- bare alpha-quartz SiO2(0001) capped by Si–O–Si bridges, one impact of a neutral 50 eV Ar atom, incident at 90° to the surface plane, undeflected path 1.66 and 1.59 Å from O atoms at the top and 0.2 Å below it, respectively, target temperature 0 K, depth increasing inward from the highest host atom: r2SCAN molecular dynamics (remark: one trajectory, not a mean) distance between the projectile and the closest atom at time 0.8 fs 3.32 Å, distance between the projectile and the closest atom at time 5 fs 2.78 Å, distance between the projectile and the closest atom at time 9.2 fs 2.30 Å, distance between the projectile and the closest atom at time 13.5 fs 1.95 Å, distance between the projectile and the closest atom at time 18.2 fs 1.79 Å, distance between the projectile and the closest atom at time 23.3 fs 1.94 Å